DFT (PBEsol) predicts that the (11-20) surface plane of Ge$_{5}$Si$_{2}$C in P3m1 (7.5 Å thick film) has an electron affinity of 4.50 eV. DFT (PBE) predicts that a 2D sheet of PtZrHfS$_{6}$ has an electron affinity of 4.96 eV. DFT (PBE) predicts that the (010) surface plane of ordered Ga$_{0.8}$Al$_{0.2}$P in Imm2 (9.7 Å thick film) has an electron affinity of 4.44 eV. PBEsol+D3(BJ) gives the neutral V$_\text{Te}$ defect (site 5 of 5) in a sheet of Bi$_{3}$SbSeTe$_{5}$ (calculated in a cell of 20 atoms) (remark: doubtful) an electron affinity of 4.38 eV. DFT (PBE) gives the (0001) surface plane of rhombohedral SnCdO$_{3}$ (4.9 Å thick film) an electron affinity of 3.74 eV. MS2 gives the (11-20) surface plane of ordered AlAs$_{0.5}$Sb$_{0.5}$ in P3m1 (10.4 Å thick film) an electron affinity of 3.95 eV. HSE06@PBE gives a 2D sheet of ordered In$_{0.75}$Ga$_{0.25}$Se$_{0.75}$S$_{0.25}$ in Pm (1-layer slab) an electron affinity of 4.11 eV. HSEsol predicts that the (10-10) surface plane of hexagonal ZnSe (13.8 Å thick film) has an electron affinity of 3.65 eV. Measurements on ZnSe (F-43m) find an electron affinity of 4.09 eV (approximate value). DFT (PBEsol) predicts that the (010) surface plane of ordered In$_{0.25}$Ga$_{0.75}$As$_{0.25}$P$_{0.25}$Sb$_{0.5}$ in Cm (4.2 Å thick film) has an electron affinity of 3.78 eV. HSE06@PBE gives a 2D sheet of Si$_{2}$Ge$_{2}$H (chlorine replacing the outermost hydrogen) an electron affinity of 5.11 eV. PBE0@PBE gives the (11-20) surface plane of Al$_{2}$InP$_{3}$ in P3m1 (4.0 Å thick film) an electron affinity of 3.05 eV. PBE+D3(BJ) gives the (010) surface plane of GaIn$_{2}$Sb$_{2}$As in Cm (6.7 Å thick film) an electron affinity of 4.23 eV. DFT (r2SCAN) predicts that the (10-10) surface of Hg3Zn2CdS3Se3 in P31m (12.4 Å film) has an electron affinity of 4.60 eV. PBE+D3 predicts that a 2D sheet of ordered In$_{0.5}$Ga$_{0.5}$Se in P6$_{3}$mc (3L) (remark: doubtful) has an electron affinity of 4.38 eV. DFT (PBE) predicts that the (110) surface plane of beta-Y$_{2}$Si$_{2}$O$_{7}$ (5.4 Å thick film) has an electron affinity of 2.40 eV. PBE+D3(BJ) gives the (11-20) surface plane of ordered Mg$_{0.5}$Zn$_{0.5}$O in P3m1 (4.9 Å thick film) an electron affinity of 3.41 eV. DFT (PBE) predicts that the (110) surface of Cd2V2O7 in C2/m (5.5 Å film) has an electron affinity of 4.70 eV. DFT (r2SCAN) gives the (100) surface plane of VTiO$_{4}$ in I-4m2 (7.5 Å thick film) an electron affinity of 4.77 eV. HSE06@PBE gives the W$_\text{Mo}$ defect (next to 2 S, 1 Se and 3 Te) in a sheet of ordered MoSe$_{0.25}$S$_{0.75}$Te (1 out of 16) (remark: doubtful) an electron affinity of 4.17 eV. PW91 predicts that the (100) surface plane of HfGeO$_{4}$ in Cmmm (13.2 Å thick film) has an electron affinity of 6.87 eV. revPBE predicts that the (11-20) surface plane of ordered Mg$_{0.25}$Cd$_{0.25}$Zn$_{0.5}$S in P3m1 (5.9 Å thick film) has an electron affinity of 3.35 eV. r2SCAN+D3(BJ) gives a 2D sheet of ordered WS$_{0.5}$Se$_{1.5}$ in C2/m (1-layer slab) (remark: doubtful) an electron affinity of 3.85 eV. DFT (PBE) gives the (11-20) surface of GeSi2C2Sn in P3m1 (3.5 Å film) an electron affinity of 3.99 eV. DFT (PBE) gives the (100) surface plane of InCuSe$_{2}$ in Pmn2$_{1}$ (8.3 Å thick film) an electron affinity of 4.51 eV. Measurements on InCuSe2 (chalcopyrite, I-42d) find an electron affinity of 4.58 eV (300 K). SCAN predicts that the (10-10) surface plane of wurtzite AlAs (13.9 Å thick film) has an electron affinity of 3.83 eV. In experiments on AlAs (zincblende, F-43m), the electron affinity is 3.5 eV (298 K). r2SCAN+D3(BJ) gives the (11-20) surface plane of Li$_{5}$NCl$_{2}$ in R-3m (9.0 Å thick film) an electron affinity of 1.50 eV. WC gives the (010) surface plane of wolframite-type TaScO$_{4}$ (11.3 Å thick film) an electron affinity of 2.82 eV. DFT (PBE) gives the (110) surface plane of cubic BaCl$_{2}$ (7.7 Å thick film) an electron affinity of 1.42 eV. DFT (LDA) predicts that the (11-20) surface plane of AlIn$_{2}$P$_{2}$As in P3m1 (4.2 Å thick film) has an electron affinity of 3.67 eV. DFT (PBEsol) gives the (100) surface of Ga2AlPAs2 in I-4m2 (5.9 Å film) an electron affinity of 5.05 eV. DFT (PBE) predicts that the (001) surface of rutile-type ZrO2 in P42/mnm (8.1 Å film) has an electron affinity of 2.10 eV. In the lab, ZrO2 (phase not stated) shows an electron affinity of 2.5 eV. DFT (PBEsol) gives the (010) surface plane of ZnMnCdTe$_{3}$ in Imm2 (8.8 Å thick film) an electron affinity of 4.26 eV.